Computed values

Compound  Symmetry  Case  Theory  Remark  Result
monoclinic hafnium(IV) oxide  -  Co substitutional on Hf (Co$_{Hf}$), net spin 2 μB at charge +1 and 3 μB at charge 0, in a metastable form at charge 0  HISS + one-dimensional multiphonon theory with HSE06 coupling  the same atoms are lower as another defect; the spin is unsure; a lower electronic state was found; the host also self-traps holes; such values missed their lab check badly, and real capture can be far faster  direct nonradiative multiphonon hole capture cross section at T = 300 K, initial charge state 0 9.8e-16 cm²
two-atom system of uncharged N and Ca in free space  -  lowest electronic state found, relative to the separate atoms  scalar-relativistic r2SCAN  not checked against measurements  potential energy of interaction with the atoms 1.5 Å apart 0.008 eV; potential energy of interaction with the atoms 1.6 Å apart -1.010 eV; potential energy of interaction with the atoms 1.8 Å apart -1.808 eV
a-WO$_3$ surface (4.1 OH nm⁻²) representing the native oxide of tungsten  -  reaction O-H* + HfCl4 → O-HfCl3* + HCl at a full inhibitor layer of acetic acid (bound by AcOH + OH* → C2H3O2* + H2O; 3.4 per nm²), 1.46 nm² cell  r2SCAN+rVV10  not checked against measurements; one patch of a glass that a learned potential made  ΔE$_r$ for forming the adsorbed products from the non-interacting reactants -0.72 eV; overall reaction energy, separated reactants to separated products -0.40 eV
the gas-phase silylation WO2Cl2 + Si2H6 → WO2(SiH3)Cl + SiH3Cl  -  -  PBE0-D3(BJ)//ωB97X-D3(BJ)  not checked against measurements  reaction enthalpy ΔH$_r$ (298 K) 31.9 kJ mol⁻¹
SiMeCl3 adsorbed on TiN(111), with a full layer of NH in the places of the next N  -  coverage 1.08 per nm², intact  r2SCAN+rVV10  an idealized termination  net charge of the adsorbed species by Bader partitioning -0.01 e; adsorption-induced work function change 0.35 eV
rhombohedral HgIn  R$\bar{3}$m, #166  r2SCAN structure  r2SCAN with spin–orbit coupling + Boltzmann transport with a constant relaxation time  the same calculation in r2SCAN missed its lab check on Hall coefficients for a constant mean free path  ordinary low-field Hall coefficient R$_H$ for B ∥ a at 295 K (negative for electrons) -0.464 ×10⁻¹⁰ m³/C; normal Hall coefficient at 295 K in a weak magnetic field parallel to c (negative for n-type conduction) -0.303 ×10⁻¹⁰ m³/C; direction-averaged ordinary low-field Hall coefficient R$_H$ at 295 K (negative for electrons) -0.410 ×10⁻¹⁰ m³/C
third transition state in the aqueous cleavage of the Zn-O bond of Zn(OH)(H2O)2-OSn(OH)3 (a cluster model of an oxide of In, Ga, Zn or Sn, such as IGZO or ITO) by HF2⁻  -  3 further explicit waters, etchant at 1 mol/L, a path on which the metal first binds the new group; at this point: Zn-O breaks  B3LYP-D4/C-PCM  -  r(Zn–O_leaving) 3.092 angstrom; abs(ν$_{imag}$) 44 cm^-1
polar Pca2₁ HfO$_2$ with cation-site fractions of 3.12% Y and 3.12% Ta  -  stress-free, one quasi-random Hf30YTaO64 cell, uniform polarization reversal with oxygen crossing the cation planes, through Pbcm  DFT (LDA)  the same calculation in r2SCAN+rVV10 missed its lab check; real films switch at far lower fields  intrinsic coercive field from the maximum slope of the switching path, forward 20.0 MV/cm; intrinsic switching field from the maximum slope of the energy path, backward 21.1 MV/cm
Mo(PF$_2$)$_2$(PF$_3$)$_2$* dissociation into Mo(PF$_2$)(PF$_3$)$_2$* and PF$_2$* on Mo(110)  -  -  rev-vdW-DF2  an earlier saddle may be higher  molybdenum-fluorine distance in the activated complex (bond being broken) 2.89 angstrom; absolute value of the transition-state imaginary frequency, frozen slab 43 cm^-1; net Bader charge of the adsorbate at the transition state -1.36 e; ΔE$_{ZPE}$‡ for the forward reaction -0.02 eV
hydroxylated m-ZrO$_2$($\bar{1}$11) with 4.5 bridging OH/nm²  -  MoO2Cl2 adsorbed on a full inhibitor layer of butanal (bound by butanal + H* → C4H9O*; 3.0 per nm²), less one molecule per cell,, 1.33 nm² cell, gas at 10 Pa  transition-state theory on rev-vdW-DF2//r2SCAN+rVV10  not checked against measurements; with estimated vibrations  log10 of the equilibrium fractional coverage by the intact molecule at 400 °C, ignoring reactions -1.0
one Ni atom on free-standing pristine monolayer 1H-WSe2, at 6% biaxial tension  -  -  r2SCAN+rVV10  not checked against measurements  out-of-plane migration barrier through the layer from the landing site 0.83 eV
gas-phase ion-pair formation e⁻ + i-C3F7OCH3 → i-C3F7⁻ + OCH3⁺ (rearranged) + e⁻  -  parent molecule: heptafluoroisopropyl methyl ether  r2SCAN-D4//ωB97X-D3(BJ)  not checked against measurements  E$_{th}$ (thermochemical, 0 K) 8.65 eV
initially bare Ru(10-10), after adsorbing 1.1 O per nm²  -  removal of one surface atom as Ru(g), 0.92 nm² cell  RPBE//r2SCAN+rVV10  not checked against measurements; an upper bound; its electronic state is in doubt; r2SCAN+rVV10's magnetism here may be an artefact  E$_{rem}$, lowest value among the sites found, any ligands sourced from the surface 6.94 eV
gas-phase dissociation IrMe → Ir + CH3  -  -  B2GP-PLYP-D3(BJ)//ωB97X-D3(BJ)  not checked against measurements  bond dissociation energy D_0 2.86 eV
polar orthorhombic (Pca21) HfO$_2$ with Mn on 6.25% of the cation sites and compensating vacancies on 3.12% of the O sites  -  stress-free, one quasi-random Hf30Mn2O62 cell, uniform polarization reversal with oxygen crossing the cation planes, through Pbcm  HSE06 on r2SCAN+rVV10 geometries  -  computed electronic band gap (at the transition state) 3.82 eV
amorphous InGaO_x (In/Ga = 1/2)  -  Ga atom (bonded to 4 O at 1.81 to 1.88 Å) (the higher in coupling of 2 such), defect-free, quenched sample 1  DFT (r2SCAN)  such values missed their lab check; a learned potential made the glass  ⁷¹Ga C_Q -11.4 MHz; EFG tensor asymmetry 0.78
cubic metallic silver  Fm$\bar{3}$m, #225  Fe_Ag at the (111) intrinsic stacking fault  DFT (r2SCAN)  an electronic state is unsure  Bader charge of Fe at the site nearest the fault plane 0.50 e; distance between iron and its closest atom, for Fe on the site nearest the fault plane 2.862 angstrom; Bader charge on Fe in the bulk-like region far from the fault 0.50 e; shortest interatomic distance to Fe at a site far from the fault 2.859 angstrom; V$_{rel}$ (far from the fault) -3.4 Å³
antipolar orthorhombic (Pbca) ZrO2 with La on 3.12% of the cation sites and Ta on 3.12% of the cation sites  -  stress-free, one quasi-random Zr30LaTaO64 cell  HSE06 on r2SCAN+rVV10 geometries  not checked against measurements  ΔE relative to the polar Pca2_1 phase -7.3 meV per formula unit
8-formula-unit perovskite SrHfO$_3$ cell containing 1 Sr in place of Hf and 1 vacant O site  -  lowest arrangement found, stress-free, space group P1  r2SCAN+rVV10  not checked against measurements  O contribution to the valence band maximum 0.89; Sr contribution to the valence band maximum 0.07; Hf contribution to the valence band maximum 0.05; normalised weight w_Sr at the conduction band edge 0.44; normalised weight w_Hf at the conduction band edge 0.31; normalised weight w_O at the conduction band edge 0.25
the reaction W(C2H5)F2* → W(C2H5)F* + F* on W(110)  -  -  optB88-vdW//rev-vdW-DF2  this method puts whole depositions too far uphill  energy of reaction with all species adsorbed separately -0.06 eV
wurtzite AlN  P63mc  Os on Al's site, charge +1  DFT (r2SCAN)  such values missed their lab check  ΔE$_B$(N 1s) relative to the perfect crystal (initial state, mean of 3 atoms 2.0 Å from the defect centre) 1.54 eV; defect-induced change in the 1s binding energy of one nitrogen atom 2.1 Å from the center of the defect (initial-state model, relative to the perfect crystal) 1.24 eV; defect-induced change in the 1s binding energy of one nitrogen atom 2.7 Å from the center of the defect (initial-state model, relative to the perfect crystal) 1.13 eV
monoclinic indium gallium zinc oxide  P2/m, #10  antisite Zn on the Ga sublattice (Zn$_{Ga}$), Ga and Zn ordered in rows, charge -1, atom: O with 1 Ga at 1.86 Å and 3 Zn at 1.95 to 2.21 Å, 2.0 Å from the defect  DFT (r2SCAN)  -  net Bader charge on O in the ground state -1.29 e; change in O Bader charge relative to the perfect crystal 0.01 e
amorphous InZnO_x (In/Zn = 1/3)  -  O atom (neighbours Zn at 1.90 Å (which has 4 O), In at 2.12 Å (5 O), Zn at 2.17 Å (5 O), In at 2.18 Å (6 O)), defect-free, quenched sample 3, 1 eV broadening, energy scale calibrated to ZnO's measured peak  LAK with a full core hole on r2SCAN geometries  such values missed their lab check; a learned potential made the glass  rising-edge energy at 0.25 Mb in the O K-edge absorption spectrum 531.81 eV; center of gravity of the O K-edge absorption from 528 to 548 eV 538.47 eV; X-ray absorption peak energy E$_p$ (O K edge, 1st of 3 peaks) 534.1 eV; photon energy of O K-edge absorption peak 2 of 3 537.8 eV; energy of the 3rd of 3 peaks in the O K-edge XAS spectrum 541.9 eV
stack of α-In2Se3-type Ga2Se3 (fourfold side down), α-In2Se3-type Ga2Se3 (fourfold side down) and α-In2Se3-type Ga2Se3 (fourfold side up) (bottom to top) in AbBcA BcCaB CbAaC stacking  -  sites lettered from the bottom, anions in capitals  optB86b-vdW  not checked against measurements; rough, as the gap is nearly or fully closed  vdW gap d$_{vdW}$ between layers 1 and 2 from the bottom (atomic plane to atomic plane) 3.104 angstrom; vdW gap d$_{vdW}$ between layers 2 and 3 from the bottom (atomic plane to atomic plane) 3.099 angstrom